First-principles data

Calculations on the (110) surface of Sc2TiZn3 in P4/mmm (6.9 Å film) with r²SCAN yield a γ_surf of 1.6 J/m².
Calculations on Ag₂CdSiSeTe₃ in Cm, monoclinic with HSE06 (remark: doubtful) yield a hole effective mass mh* harmonically averaged over directions of 0.277 mₑ.
With r²SCAN, we obtain for the (110) surface of FeCo5Al4 in P4/mmm (4.0 Å film) an average DOS within approximately ±0.2 eV of the Fermi level of 0.595 states/eV per atom, a spin polarization ratio near the Fermi energy of -33.77 % and a maximum site-projected spin moment of 3.067 μB.
Calculations on V₃Ru (110) in Fm3̄m, cubic (8.4 Å thick film) with r²SCAN yield an average DOS within approximately ±0.2 eV of the Fermi level of 1.001 states/eV per atom.
With HSE06, we obtain for terbium hexaboride in Pm3̄m, cubic (remark: doubtful: the cells may be in different spin or electronic states, so their differences needn't come from the stated change) an average DOS within approximately ±0.4 eV of the Fermi level of 0.576 states/eV per atom, a spin polarization ratio near the Fermi energy of -82.89 % and a maximum site-projected spin moment of 5.849 μB.
Calculations on ordered Cs₀.₅Rb₀.₅BiS₂ (100) in C2, monoclinic (11.8 Å thick film) with PBEsol yield a theoretical energy band gap of 1.8 eV.
With N12, we obtain for a neutral vacancy on the sodium sublattice (V_Na) in CsNa₂CuO₂ in I4/mmm, tetragonal (vs. pure elements, 30 atoms/cell) (remark: doubtful: it includes the strain energy of another functional's geometry) a formation enthalpy of 1.6 eV.
Calculations on Ga substituting for Si (site 3 of 3) in Sr2MnPt3Si4 in P-4m2 (12.5% Ga) with PBEsol+DMFT yield a largest local d moment surviving at long times in the paramagnet of 2.691 μB and a maximum equal-time d-shell moment of 3.084 μB.